Simulation summary

Crystal & Space group & System & Functional & Remark & Result \\
\hline
monoclinic HfO2 & P21/c & interstitial B, charge +1, C1 symmetry, local vibrational mode: the highest of 2 & HSE06 at r2SCAN's lattice & its lab check passed, but had no case like this & harmonic wavenumber ν̃ 1089 1/cm \\
H:Si(001)-2×1 & - & band of the twist of SiH2 bonded to two Si (one mode per cell) at the reacting site before the step H* + H* → H2(g) (with both atoms from the first of two neighbouring top atoms that aren't dimerised (SiH-H and GeH-H); each site atom also has an outer H), 2.4 nm² per periodic cell & rev-vdW-DF2 & - & band position (harmonic approximation) 580 1/cm \\
α-cristobalite SiO₂(101) at a coverage of 4.9 NH₂ nm⁻² & - & band of the wag of NH2 bonded to Hf and Si (the higher in wavenumber of 2 such; one mode per cell) at the reacting site after the step N-H* + HfCl4 → N-HfCl3* + HCl, 1.6 nm² per periodic cell & r2SCAN+rVV10 & such values missed their lab check in r2SCAN+rVV10; one of several forms of this termination; the product may have lower forms & band position (harmonic approximation) 966 1/cm \\
hydroxylated α-Al₂O₃(0001) slab bearing 15.3 bridging OH per square nanometer of surface & - & gain peak (mostly the bend of OH bonded to two Al and Hf) in the infrared difference spectrum (after less before, reacting groups only, field normal to the surface, 20 cm-1 line width) of the step O-H* + HfCl4 → O-HfCl3* + HCl, 1.4 nm² per periodic cell & r2SCAN+rVV10 & such values missed their lab check in r2SCAN+rVV10; the product may have lower forms & band position (harmonic approximation) 1108 1/cm \\
gaseous TiBr2⁺ & - & doublet, cation of: titanium dibromide & ωB97X-D3(BJ) & - & harmonic frequency ω_1 (of 3 modes, lowest first) 62 1/cm; harmonic frequency ω_2 (of 3 modes, lowest first) 361 1/cm; harmonic frequency ω_3 (of 3 modes, lowest first) 462 1/cm \\
beta-Si₃N₄ & - & Cᵢ, charge +1, C1 symmetry, local vibrational mode: the 2nd highest of 2, mostly of atoms other than the defect's C, in a phonon gap & PBEsol at r2SCAN's lattice & its lab check passed, but had no case like this; may lie within the host's longitudinal optical band & harmonic wavenumber ν̃ 744 1/cm \\
monoclinic ZrO₂ & P2₁/c & Si_{Zr}–Hᵢ complex, charge -1, C1 symmetry, local vibrational mode: the 2nd highest of 6, a bend or wag of H across its bond to Si & RPBE at r2SCAN's lattice & its lab check passed, but had no case like this & harmonic wavenumber ν̃ 945 1/cm \\
4H-SiC & - & Si_{C}–Hᵢ complex, 4H polytype, charge -1, Cs symmetry, local vibrational mode: the 3rd highest of 3 & PBEsol at r2SCAN's lattice & - & harmonic wavenumber ν̃ 1282 1/cm \\
gaseous SeO2Br⁻ & - & singlet, anion of: bromodioxoselenium & ωB97X-D3(BJ) & - & harmonic frequency ω_1 (of 6 modes, lowest first) 143 1/cm; harmonic frequency ω_2 (of 6 modes, lowest first) 162 1/cm; harmonic frequency ω_3 (of 6 modes, lowest first) 265 1/cm; harmonic frequency ω_4 (of 6 modes, lowest first) 395 1/cm; harmonic frequency ω_5 (of 6 modes, lowest first) 974 1/cm; harmonic frequency ω_6 (of 6 modes, lowest first) 994 1/cm \\
otherwise hydrogen-terminated Ge(110) surface & - & band of the bend of GeH bonded to three Ge (the higher in wavenumber of 2 such; one mode per cell) at the reacting site after the step GeH3* → GeH* + H2(g) (at two bonded surface atoms (Ge-GeH3 and Ge-H)), 1.4 nm² per periodic cell & r2SCAN+rVV10 & the product may have lower forms & band position (harmonic approximation) 607 1/cm; harmonic freq. (deuterated, H → D) 432 1/cm \\